Simulation summary

MgZnTe2 (space group P3m1); PBEsol (remark: doubtful); static relative permittivity 9.7
AlInN$_2$ (space group #31); PBE (remark: doubtful); static relative permittivity 11.5
epsilon-Lu$_2$S$_3$; r2SCAN; static relative permittivity 14.9
Sc3Y2AlN6 (space group C2); PBE; static relative permittivity 52.4